Formula & Symmetry & Case & Functional & Remark & Result \\
\hline
polar orthorhombic (Pca21) HfO2 & - & (111) film at -2% biaxial strain, uniform polarization reversal through the tetragonal structure & GGA-PBEsol & not checked against measurements & ferroelectric switching barrier 64.6 meV per formula unit; P_s = ΔP/2 along the c axis 58.3 μC cm⁻² \\
the gas-phase abstraction Ga(CH3)3 + H → Ga(CH2)(CH3)2 + H2 & - & - & transition-state theory with Eckart tunneling on CCSD(T)//ωB97X-D3(BJ) & this method's rates of abstraction were about tenfold off measurements; its basis overbinds saddles with such heavy atoms, so the barrier is probably too low & log₁₀[k_∞(100 °C)/(cm³ molec⁻¹ s⁻¹)] -14.6; log₁₀[k_∞(200 °C)/(cm³ molec⁻¹ s⁻¹)] -13.7; log₁₀[k_∞(300 °C)/(cm³ molec⁻¹ s⁻¹)] -13.1; log₁₀[k_∞(400 °C)/(cm³ molec⁻¹ s⁻¹)] -12.6 \\
the gas-phase dissociation i-C3F7CN⁻ (much stretched) → (CF3)2CCN + F⁻ & - & parent molecule: heptafluoroisobutyronitrile & ωB97M-V//ωB97X-D3(BJ) & not checked against measurements & energy of dissociation at 0 K 2.06 eV \\
a-Al2O3 slab with 7.2 surface OH per nm² & - & reaction O-H* + MoO2Cl2 → O-MoO2Cl* + HCl at a full inhibitor layer of butylamine (bound by BuNH2 + OH* → C4H10N* + H2O; 3.6 per nm²), less one molecule per cell,, cell footprint 1.11 nm², gas pressure set to 10 Pa & transition-state theory on HSE06-D3(BJ)//r2SCAN+rVV10 & not checked against measurements; an unconfirmed saddle; one patch of a glass that a learned potential made; the slab has a lower form; with estimated vibrations & activation energy for reaction out of the adsorbed state from the Arrhenius equation at 400 °C 0.64 eV; log10 of the surface reaction rate constant relative to the adsorbed state, k in s⁻¹, T = 400 °C 8.4; log10(k_−1/s⁻¹) for the reverse step at 400 °C 8.4; log10 of the reactive sticking coefficient at 400 °C -0.1 \\
gas-phase dissociation EtCOOH → CH3CHC(O)OH + H & - & parent molecule: propionic acid & PBE0-D3(BJ)//ωB97X-D3(BJ) & not checked against measurements & ΔE_diss(0 K) 3.76 eV \\
dissociative electron attachment to gas-phase SiHFBrI yielding SiFBrI⁻ + H & - & - & B2GP-PLYP-D3(BJ)//ωB97X-D3(BJ) & not checked against measurements & thermochemical onset at 0 K 0.73 eV \\
ordered Hf0.5Zr0.5O2 & Pc & lanthanum at the zirconium position, polar orthorhombic phase, Hf and Zr in alternate (001) planes, charge 0, spin 1/2, about C1 symmetry, nucleus: Zr with 7 O at 2.02 to 2.28 Å, 2.12 Å from the atom with the most spin & DD-PBE0 on HSE06 geometries & a lower, rearranged state exists & ⁹¹Zr quadrupole coupling constant C_Q 37.0 MHz; spin density integrated over the atom's Voronoi cell -0.013 electrons \\
bare (010) surface of NiSi (space group Pnma, b < a and b < c) & - & S atom (in C2H5S; bonded to C, and to 2 Si of the surface) of reacted EtSH (split into C2H5S (on Si) and H (on Si)), coverage = 0.89/nm2 & r2SCAN+rVV10 & the thin slab distorts; the surface is metastable, as it has a lower form; other products may be lower & d_S-C 1.83 Å; shortest adsorbate–surface S–Si distance 2.30 Å; maximum bond length r_max(S–Si_surf) 2.32 Å; Δz above the uppermost heavy atom of the adsorbate-free surface 1.6 Å \\
methylated amorphous SiO2 model of SiOCH (2.8 × 10¹⁴ Si-CH3/cm², 1.4 × 10¹⁴ OH/cm²) following chemisorption by O-H* + MoCl5 → O-MoCl4* + HCl & - & reaction MoCl4* + H2 → MoHCl3* + HCl, supercell area of 1.45 nm² & rev-vdW-DF2//r2SCAN+rVV10 & not checked against measurements; one patch of a glass that a learned potential made; the reference surface relaxed to a lower form; the slab may have a lower form & overall energy change of reaction from isolated reactants to isolated products 0.87 eV \\
low-density amorphous InGaZnO4 (4.75 g/cm³) & - & O atom (bonded to 2 Ga and 1 Zn; 2.89 Å from the defect) at an O vacancy holding two H (charge 0; as two H on metals; the missing O was bonded to 1 In, 1 Ga and 1 Zn; nearest metals Ga at 2.0 Å, Zn at 2.2 Å, In at 2.2 Å, Ga at 3.0 Å and Zn at 3.7 Å) & r2SCAN meta-GGA & not checked against measurements; a learned potential made the glass; with the core hole its sign may differ & initial-state O 1s core-level binding energy shift relative to the O average in the defect-free film 0.50 eV; initial-state chemical shift of the O 1s XPS binding energy from the same atom's defect-free value 0.04 eV \\
the reaction acac* + CH3OH* → Hacac* + CH3O* on Mo(110) & - & Hacac: acetylacetone (enol), acac: acetylacetonate & harmonic transition-state theory on r2SCAN+rVV10//rev-vdW-DF2 & the same calculation in rev-vdW-DF2 missed its lab check on barriers & log₁₀(k_−1/s⁻¹), reverse step, per site with θ = 1 for each reacting adsorbate, T = 300 °C 8.4 \\
amorphous oxide with a metal composition of In:Ga:Zn = 3:1:2 & - & O atom (neighbours Ga at 1.84 Å (which has 5 O), In at 2.07 Å (4 O), In at 2.15 Å (6 O); 3.86 Å from the defect) at interstitial H (charge -1; as H on metal; nearest metals Zn at 1.7 Å, In at 1.9 Å, In at 2.8 Å, Zn at 3.0 Å and Zn at 3.2 Å) & r2SCAN meta-GGA & not checked against measurements; a learned potential made the glass; usually not the lowest form at this charge; includes a lasting rearrangement of the glass; without the cell's charged background, about 0.2 eV higher per unit of positive charge; with the core hole its sign may differ & initial-state O 1s core-level binding energy shift relative to the O average in the defect-free film -0.23 eV; initial-state chemical shift of the O 1s XPS binding energy from the same atom's defect-free value 0.25 eV \\
initially bare Ir(111), after adsorbing 15.7 Cl per nm² & - & 0.76 nm² cell & r2SCAN+rVV10 & a rebuilt layer, which a real surface needn't reach & mean Bader charge of lifted surface Ir bonded to 6 Cl from the added atoms, before modification -0.07 e; average Bader charge after modification on lifted surface Ir bonded to 6 added Cl 1.11 e \\
amorphous Zn2SiO4 network & - & reaction Si-O + H2O → Si-OH + H-O of one molecule with one Si-O bond, scission of one typical 1.62 Å bond, first shell of attacked Si: 4 O, of departing O: 1 Si + 2 Zn, O-centered angles involving this bond 120° and 141° & transition-state theory on r2SCAN+rVV10 & not checked against measurements; a learned potential made the glass; other bonds change too; the search is unsure in glasses with a metal; the highest of 2 saddles; rough, as the saddle's unstable mode wasn't resolved; the attacked bond doesn't fully break; no tunnelling or back reaction & log10 of the reaction rate per bond in s⁻¹ at 400 °C, in equilibrium with the gas at 1 bar -0.7; log10 of the reaction rate per bond in s⁻¹ at 900 °C, in equilibrium with the gas at 1 bar 1.6 \\
amorphous oxide with a metal composition of In:Ga:Zn = 2:1:1 & - & O atom (bonded to 2 In and 1 Zn; 3.03 Å from the defect) at an O vacancy holding one H (charge -1; as H on metal; the missing O was bonded to 4 In; nearest metals In at 1.9 Å, In at 2.4 Å, In at 2.7 Å, In at 2.9 Å and In at 3.5 Å) & LAK on r2SCAN geometries & such values missed their lab check; a learned potential made the glass; it may ionize in a larger cell; metals trap two of the electrons, and in HSE06 such forms are almost never as stable as charge +1 & oxygen-17 quadrupolar coupling C_Q 4.27 MHz \\
missing O atom near the interface of an Al2O3 film on Ge(001) & - & depth 1.4 Å in a-Al2O3 from interface 1, top Ge(001) face/Al2O3, site bound to 1 Ge and 1 Al & HSE06 hybrid DFT & one site in one model; one charge is only metastable; includes a wider rearrangement of the stack; the carrier is trapped on other atoms nearby; this method missed its lab check; includes rebonding & offset ΔQ of the potential energy minima in the configuration coordinate diagram, +1/0 30.7 amu^½ Å \\